Simulation summary

LAK on r2SCAN geometries run on amorphous Ga-Zn mixed oxide with a molar Ga-to-Zn ratio of 2:1, Zn atom (bonded to 4 O at 1.98 to 2.23 Å), non-defective cell, melt-quench realization 7 (remark: such values missed their lab check; a learned potential made the glass) finished: QCC C_Q for Zn-67 = 22.9 MHz
r2SCAN with semicore states run on amorphous Ga-Zn mixed oxide with a molar Ga-to-Zn ratio of 1:1, Zn atom (bonded to 4 O at 1.92 to 1.98 Å), non-defective cell, melt-quench realization 8 (remark: such values missed their lab check; a learned potential made the glass) finished: QCC C_Q for Zn-67 = 14.2 MHz
HSE06 on r2SCAN geometries run on amorphous In-Ga-Zn-O (In:Ga:Zn = 1:1:2), Zn atom (bonded to 4 O; 3.07 Å from the defect) at interstitial H (charge +1; as a hydroxyl; nearest metals Zn at 2.4 Å, Zn at 2.6 Å, Zn at 2.8 Å, Ga at 2.9 Å and In at 3.0 Å) (remark: such values missed their lab check; a learned potential made the glass; includes a lasting rearrangement of the glass) finished: QCC C_Q for Zn-67 = 20.2 MHz
HSE06 on r2SCAN geometries run on amorphous In-Ga-Zn-O (In:Ga:Zn = 1:3:2), Zn atom (bonded to 4 O; 3.41 Å from the defect) at interstitial H (charge +1; as a hydroxyl; nearest metals Ga at 2.5 Å, Ga at 2.5 Å, Ga at 3.3 Å, Zn at 3.4 Å and Ga at 3.5 Å) (remark: such values missed their lab check; a learned potential made the glass) finished: QCC C_Q for Zn-67 = 25.6 MHz
HSE06 on r2SCAN geometries run on amorphous Ga-Zn mixed oxide with a molar Ga-to-Zn ratio of 1:5, Zn atom (bonded to 5 O; to 4 O without the defect; 2.80 Å from the defect) at interstitial H (charge -1; as a hydroxyl; nearest metals Zn at 2.4 Å, Zn at 2.5 Å, Zn at 2.5 Å, Zn at 2.8 Å and Zn at 3.1 Å) (remark: such values missed their lab check; a learned potential made the glass; it may ionize in a larger cell; metals trap two of the electrons, and in HSE06 such forms are almost never as stable as charge +1) finished: QCC C_Q for Zn-67 = -15.4 MHz
LAK on r2SCAN geometries run on amorphous InGaZnO4, Zn atom (with a share of the trapped electrons; neighbours O at 1.92, 1.99 and 2.04 Å; nearest metal Zn at 2.47 Å; 1.81 Å from the defect) at an O vacancy with one H 2.7 Å away (charge -1; as H on metal; the missing O was bonded to 1 In and 2 Zn; the metals nearest to the vacant site are Zn at 1.2 Å, Zn at 1.8 Å, In at 2.3 Å, Ga at 2.9 Å and Ga at 2.9 Å) (remark: such values missed their lab check; a learned potential made the glass; metals trap two of the electrons, and in HSE06 such forms are almost never as stable as charge +1) finished: QCC C_Q for Zn-67 = -14.8 MHz, EFG tensor asymmetry = 0.47
r2SCAN run on amorphous In-Ga-Zn-O (In:Ga:Zn = 5:1:6), Zn atom (bonded to 4 O; 3.44 Å from the defect) at an O vacancy with one H 2.4 Å away (charge -1; as H on metal; the missing O was bonded to 1 In and 2 Zn; the metals nearest to the vacant site are Zn at 1.5 Å, Zn at 1.6 Å, In at 2.4 Å, Zn at 2.8 Å and Zn at 2.9 Å) (remark: such values missed their lab check; a learned potential made the glass; it may ionize in a larger cell; metals trap two of the electrons, and in HSE06 such forms are almost never as stable as charge +1) finished: QCC C_Q for Zn-67 = 26.5 MHz, EFG tensor asymmetry = 0.39
LAK on r2SCAN geometries run on amorphous In-Zn mixed oxide with a molar In-to-Zn ratio of 1:5, Zn atom (bonded to 4 O; 3.01 Å from the defect) at interstitial H (charge -1; as a hydroxyl; nearest metals Zn at 2.4 Å, Zn at 2.4 Å, Zn at 2.6 Å, Zn at 2.8 Å and In at 2.9 Å) (remark: such values missed their lab check; a learned potential made the glass; it may ionize in a larger cell; metals trap two of the electrons, and in HSE06 such forms are almost never as stable as charge +1) finished: QCC C_Q for Zn-67 = -22.4 MHz
r2SCAN run on amorphous In-Ga-Zn-O (In:Ga:Zn = 3:1:2), Zn atom (bonded to 4 O; 3.99 Å from the defect) at interstitial H (charge -1; as a hydroxyl; nearest metals Ga at 2.3 Å, Zn at 2.6 Å, In at 2.7 Å, Ga at 2.8 Å and In at 2.8 Å) (remark: such values missed their lab check; a learned potential made the glass; it may ionize in a larger cell; metals trap two of the electrons, and in HSE06 such forms are almost never as stable as charge +1) finished: QCC C_Q for Zn-67 = 13.9 MHz, EFG tensor asymmetry = 0.51
r2SCAN run on amorphous Ga-Zn oxide (Ga:Zn = 1:2), Zn atom (bonded to 4 O; 3.86 Å from the defect) at interstitial H (charge +1; as a hydroxyl; nearest metals Zn at 2.4 Å, Ga at 2.4 Å, Zn at 2.5 Å, Zn at 2.7 Å and Ga at 2.9 Å) (remark: such values missed their lab check; a learned potential made the glass; the sign means little, as η is near 1) finished: QCC C_Q for Zn-67 = 17.9 MHz, EFG tensor asymmetry = 0.91
LAK on r2SCAN geometries run on amorphous In-Zn mixed oxide with a molar In-to-Zn ratio of 1:3, Zn atom (bonded to 4 O; 3.88 Å from the defect) at an O vacancy with one H 3.7 Å away (charge -1; as H on metal; the missing O was bonded to 4 Zn; the metals nearest to the vacant site are Zn at 1.3 Å, Zn at 1.7 Å, Zn at 1.7 Å, Zn at 2.8 Å and In at 3.3 Å) (remark: such values missed their lab check; a learned potential made the glass; it may ionize in a larger cell; metals trap two of the electrons, and in HSE06 such forms are almost never as stable as charge +1; includes a lasting rearrangement of the glass) finished: QCC C_Q for Zn-67 = 19.5 MHz
HSE06 on r2SCAN geometries run on amorphous In-Zn mixed oxide with a molar In-to-Zn ratio of 1:2, Zn atom (bonded to 4 O; 3.88 Å from the defect) (the higher in coupling of 2 such) at an O vacancy (charge 0; the missing O was bonded to 4 Zn; nearest metals Zn at 1.6 Å, Zn at 1.7 Å, Zn at 1.8 Å, Zn at 2.4 Å and Zn at 3.4 Å) (remark: such values missed their lab check; a learned potential made the glass) finished: QCC C_Q for Zn-67 = 18.2 MHz